First-principles data

Calculations on a vacancy on the calcium sublattice in orthorhombic Ca2Ge (4c position, (x, y, z) = (0.02, 0.25, 0.18), growth chemical potentials minimizing the defect's E_form) with r2SCAN with HSE06 band edges yield a formation energy with the Fermi level at midgap of 1.10 eV.
Calculations on N on S's site in Mg5SeS4 (I4/mmm) (site 4e at 0 0 0.3) with r2SCAN with HSE06 band edges yield a free-to-bound emission linewidth at room temperature (electron capture in charge state 0) of 0.61 eV.
With HSE, we obtain for Ag1 B1 Se2(110) (I-42d) (terminated by Se over AgB, from the bulk band edges) an EA of 3.07 eV.
Calculations on Ba2 Hf1 Mg1 Se5(100) (Cmc21) (terminated by Ba2 Hf1 Mg1 Se5 over Ba2 Hf1 Mg1 Se5, from the bulk band edges) with r2SCAN+rVV10 yield an EA of 3.76 eV.